{"formula": "amorphous indium-zinc oxide (1:5 In:Zn)", "case": "Zn atom (bonded to 5 O; 3.39 Å from the defect) at interstitial H (charge -1; as H on metal; nearest metals Zn at 1.7 Å, Zn at 1.7 Å, Zn at 2.9 Å, Zn at 3.1 Å and Zn at 3.2 Å)", "xc": "r²SCAN", "remark": "not checked against measurements; a learned potential made the glass; usually not the lowest form at this charge; without the cell's charged background, about 0.2 eV higher per unit of positive charge; with the core hole its sign may differ", "initial-state Zn 1s binding-energy shift (relative to its element's mean in the defect-free film) [eV]": 0.08, "initial-state Zn 1s binding-energy shift (relative to the same atom without the defect) [eV]": -0.23}
{"formula": "amorphous multicomponent oxide with In, Ga and Zn cations in a mole ratio of 1:3:6", "case": "Zn atom (bonded to 4 O; to 5 O without the defect; 2.60 Å from the defect) at an O vacancy holding two H (charge +2; as one H on metal and a hydroxyl; the missing O was bonded to 1 Ga and 3 Zn; nearest metals Ga at 1.6 Å, Zn at 2.1 Å, Zn at 2.1 Å, Zn at 2.6 Å and In at 3.4 Å)", "xc": "r²SCAN", "remark": "not checked against measurements; a learned potential made the glass; without the cell's charged background, about 0.2 eV higher per unit of positive charge; with the core hole its sign may differ", "initial-state Zn 1s binding-energy shift (relative to its element's mean in the defect-free film) [eV]": 0.09, "initial-state Zn 1s binding-energy shift (relative to the same atom without the defect) [eV]": 0.19}
{"formula": "amorphous multicomponent oxide with In, Ga and Zn cations in a mole ratio of 1:4:1", "case": "Zn atom (bonded to 5 O; to 4 O without the defect; 2.69 Å from the defect) at interstitial H (charge -1; as a hydroxyl; nearest metals Zn at 2.4 Å, Ga at 2.5 Å, In at 2.6 Å, Zn at 2.7 Å and Zn at 2.7 Å)", "xc": "r²SCAN", "remark": "not checked against measurements; a learned potential made the glass; it may ionize in a larger cell; metals trap two of the electrons, and in HSE06 such forms are almost never as stable as charge +1; without the cell's charged background, about 0.2 eV higher per unit of positive charge; with the core hole its sign may differ", "initial-state Zn 1s binding-energy shift (relative to its element's mean in the defect-free film) [eV]": 0.08, "initial-state Zn 1s binding-energy shift (relative to the same atom without the defect) [eV]": 0.03}
{"formula": "amorphous gallium-zinc oxide (1:2 Ga:Zn)", "case": "Zn atom (bonded to 4 O; 3.31 Å from the defect) at an O vacancy (charge 0; the missing O was bonded to 1 Ga and 3 Zn; nearest metals Ga at 1.4 Å, Zn at 1.6 Å, Zn at 2.2 Å, Zn at 2.3 Å and Zn at 3.2 Å)", "xc": "r²SCAN", "remark": "not checked against measurements; a learned potential made the glass; with the core hole its sign may differ", "initial-state Zn 1s binding-energy shift (relative to its element's mean in the defect-free film) [eV]": 0.11, "initial-state Zn 1s binding-energy shift (relative to the same atom without the defect) [eV]": 0.05}